{"formula": "B2 IrAl", "sg": "Pm-3m, cubic", "xc": "WC", "density of states N(E) averaged over approximately E_F ± 0.2 eV [states/eV per atom]": 0.272, "average electron speed at the Fermi level [10⁵ m/s]": 3.611}
{"formula": "MnPt4", "sg": "I4/m, tetragonal", "xc": "r2SCAN meta-GGA", "remark": "not the ground state", "density of states N(E) averaged over approximately E_F ± 0.2 eV [states/eV per atom]": 0.875, "near-E_F spin polarization [%]": -2.26, "largest local magnetic moment (spin contribution) [Bohr magnetons]": 4.188}
{"formula": "InB4PSb3As", "sg": "P1", "xc": "r2SCAN meta-GGA", "static dielectric constant ε_0": 13.9}
{"formula": "SnGe3SeS2Te", "sg": "Pm, monoclinic", "xc": "rVV10", "volume per atom [A^3/atom]": 26.4}
{"formula": "CoIn2Cu", "sg": "P4/mmm", "xc": "SevenNet-0 (machine-learned potential)", "remark": "not the ground state", "bulk elastic modulus [GPa]": 112}
{"formula": "BaSr3Cl4Br4", "sg": "I4mm, tetragonal", "xc": "DFT (PBEsol)", "volume per atom [A^3/atom]": 30.9}
{"formula": "SrSe2", "sg": "I4/mmm, tetragonal", "xc": "SCAN+rVV10", "volume per atom [A^3/atom]": 29.5}
{"formula": "NbMn4Mg", "sg": "F-43m, cubic", "xc": "r2SCAN meta-GGA", "softest optical mode frequency at q = 0 (negative if unstable) [cm⁻¹]": -60.02}
{"formula": "Al2NP", "sg": "Pmc21, orthorhombic", "case": "-3% equibiaxial strain in (010)", "xc": "r2SCAN meta-GGA", "maximum first-shell Al–neighbour separation r_max [Å]": 1.947, "strain along the (010) plane normal [%]": 2.325}
{"formula": "InLuZn", "sg": "P-62m, hexagonal", "xc": "rev-vdW-DF2", "remark": "doubtful", "density of states N(E) averaged over approximately E_F ± 0.2 eV [states/eV per atom]": 0.409}
{"formula": "YRh2PtB", "sg": "P4/mmm, tetragonal", "xc": "r2SCAN meta-GGA", "crystal density [g/cm3]": 11.15, "average distance from each atom to its closest neighbor [Å]": 2.276, "lattice parameter a [Å]": 4.217, "length of lattice vector c [Å]": 4.191, "avg. NN distance at the Y site (12 neighbors) [Å]": 2.976}
{"formula": "Ga2In2As2PSb", "sg": "P2, monoclinic", "xc": "SevenNet-l3i5 (machine-learned potential)", "Voigt–Reuss–Hill shear modulus [GPa]": 25.88, "Hill Young's modulus E_H [GPa]": 66.37, "VRH Poisson's ratio": 0.282, "estimated Vickers hardness (empirical correlation) [GPa]": 3.908, "isotropic aggregate V_P [km s⁻¹]": 4.082, "shear sound speed (polycrystalline) [km s⁻¹]": 2.249}
{"formula": "ZnAgCu", "sg": "P3m1, trigonal", "xc": "SevenNet-l3i5 (machine-learned potential)", "remark": "without LO-TO splitting", "highest phonon wavenumber at q = 0 (without LO–TO splitting) [cm⁻¹]": 210}
{"formula": "Mg2HfRh4In", "sg": "P4/mmm, tetragonal", "xc": "PET-OMat-S (machine-learned potential)", "Voigt–Reuss–Hill shear modulus [GPa]": 69.35, "Hill Young's modulus E_H [GPa]": 179.2, "single-crystal elastic constant C11 [GPa]": 240.5, "single-crystal elastic constant C12 [GPa]": 88.51, "single-crystal elastic constant C13 [GPa]": 103.9, "single-crystal elastic constant C33 [GPa]": 219.5}
{"formula": "LiNbOsSn", "sg": "F-43m, cubic", "xc": "HSE03", "theoretical smallest direct gap [eV]": 1.776, "hole effective mass (harmonic mean over directions) [m_e]": 0.452}
{"formula": "RbAlCl6", "sg": "P1, triclinic", "xc": "DFT (PBEsol)", "remark": "doubtful", "m_e* [m_e]": 3.45}